First-principles data

## ScAlGa intermetallic (space group No. 63)
PBEsol results
electrical resistivity at 300 K: 25.0 micro-ohm cm

## TiHf2NbC4 (titanium hafnium niobium carbide) (space group No. 25), in the unit cell of TiTa2NbC4
r2SCAN results
electrical resistivity at 300 K: 14.3 micro-ohm cm

## TaNbCN (space group No. 51)
r2SCAN results
electrical resistivity at 300 K: 27.8 micro-ohm cm

## Au2AgGa intermetallic (space group No. 123), in the unit cell of Pd2AgGa
r2SCAN results
electrical resistivity at 300 K: 5.6 micro-ohm cm

## ZrIn6 (space group Fm-3m)
PBEsol results
electrical resistivity at 300 K: 33.5 micro-ohm cm

## MgPtAgIn intermetallic (space group No. 216), in the unit cell of MgPtCuIn
r2SCAN results
remark: doubtful: two programs disagree under PBEsol
electrical resistivity at 300 K: 5.3 micro-ohm cm

## HfNbN2 (space group P-6m2), 3 + 3 superlattice
PBEsol results
electrical resistivity at 300 K: 45.9 micro-ohm cm

## Ti2Nb3CN4 (space group No. 187)
PBEsol results
electrical resistivity at 300 K: 101.4 micro-ohm cm

## Ta3W (space group Cmcm)
r2SCAN results
electrical resistivity at 300 K: 13.2 micro-ohm cm

## TiRu2AgAl2 intermetallic (space group No. 65), in the unit cell of TiRu2RhAl2
r2SCAN results
electrical resistivity at 300 K: 18.0 micro-ohm cm

## HfWGe2Si2 (space group No. 99)
r2SCAN results
electrical resistivity at 300 K: 20.1 micro-ohm cm

## Pd (space group Fm-3m)
r2SCAN results
electrical resistivity at 300 K: 9.5 micro-ohm cm
experiment: resistivity 10.5 μΩ cm (fcc, 273 K, conductivity)

## LaCd2 intermetallic (space group No. 227)
r2SCAN results
electrical resistivity at 300 K: 40.5 micro-ohm cm

## RuMo5Al2 intermetallic (space group No. 115)
PBEsol results
electrical resistivity at 300 K: 19.8 micro-ohm cm

## Ru3CuAl4 intermetallic (space group No. 47)
r2SCAN results
electrical resistivity at 300 K: 6.0 micro-ohm cm

## W2TaMo3 intermetallic (space group No. 99), in the unit cell of Ti2TaMo3
r2SCAN results
electrical resistivity at 300 K: 5.5 micro-ohm cm

## ordered Mo0.75W0.25 (space group No. 223), in the unit cell of Ta3W
r2SCAN results
electrical resistivity at 300 K: 26.6 micro-ohm cm

## MgScZr2C (magnesium scandium zirconium carbide) (space group No. 123)
PBEsol results
electrical resistivity at 300 K: 39.5 micro-ohm cm

## SrPdZn2 intermetallic (space group No. 160)
PBEsol results
electrical resistivity at 300 K: 16.6 micro-ohm cm

## TiRuAuPt (space group Pmmm)
PBEsol results
electrical resistivity at 300 K: 23.1 micro-ohm cm

## TaTiSi (space group P-62m)
PBEsol results
remark: doubtful
electrical resistivity at 300 K: 98.3 micro-ohm cm

## ZrNbSe4 (space group I-4m2), -1% uniaxial strain along [001]
PBEsol results
electrical resistivity at 300 K: 135.0 micro-ohm cm

## HfTaCSb (space group No. 186)
r2SCAN results
electrical resistivity at 300 K: 17.3 micro-ohm cm

## LaRh2Zn3 (space group P6/mmm)
r2SCAN results
electrical resistivity at 300 K: 21.2 micro-ohm cm